Calculated properties

Nb3Te2 [I4/mmm, no. 139], neutral Vac_Nb (9-fold site), in the tellurium-rich limit, using a cell of 25 atoms by vdW-DF-cx (remark: doubtful: it includes the strain energy of another functional's geometry) -> defect formation energy 1.7 eV
Sc2V3O8 [C2/m, no. 12], (100) slab, film thickness 5.0 Å by DFT (PBEsol) -> surface energy 1.6 J/m²